Calculated properties

Sr$_2$MgSb$_2$ [Cmc2$_1$], (100) face, slab thickness = 4.7 Å by SCAN+rVV10 (remark: doubtful: it includes the strain energy of another functional's geometry) => surface formation energy 0.78 J m-2
TiNi4Cu3 [I4/mmm], (100) surface, 9.1 Å film by PET-OMat-S (machine-learned potential) => surface formation energy 2.05 J m-2
Ba$_2$MgBi$_2$ [Cmc2$_1$], (100) face, slab thickness = 9.9 Å by PET-MAD-S 1.6 (machine-learned potential) => surface formation energy 0.65 J m-2
Rb2WBr6 [Fm-3m], (111) surface, 11.9 Å film by PET-MAD-S 1.6 (machine-learned potential) => surface formation energy 0.09 J m-2
Sr3Cu2Ga7 [C2/m], (100) surface, 9.1 Å film by optB88-vdW (remark: doubtful: it includes the strain energy of another functional's geometry) => surface formation energy 0.86 J m-2
CoPtNiAl [R3m], (11-20) surface, 8.1 Å film by DFT (PBEsol) => surface formation energy 1.85 J m-2
CrGeO$_4$ [I4$_1$md], (110) face, slab thickness = 6.6 Å by DFT-LDA (remark: doubtful: it includes the strain energy of another functional's geometry) => surface formation energy 1.55 J m-2
Sr$_4$GaBi [C2/c], (001) face, slab thickness = 12.3 Å by r2SCAN meta-GGA => surface formation energy 0.48 J m-2
MoPt$_2$Ge$_3$ [Pmc2$_1$], (110) face, slab thickness = 10.1 Å by DFT (PBEsol) => surface formation energy 1.73 J m-2
RuRh$_2$Pt$_6$ [C2/m], (010) face, slab thickness = 7.7 Å by r2SCAN meta-GGA => surface formation energy 2.31 J m-2
Cd$_2$Hg$_2$STe$_3$ [Cm], (010) face, slab thickness = 11.2 Å by DFT (PBEsol) => surface formation energy 0.21 J m-2
Lu$_2$TlF$_7$ [Cmmm], (100) face, slab thickness = 3.4 Å by r2SCAN meta-GGA => surface formation energy 0.57 J m-2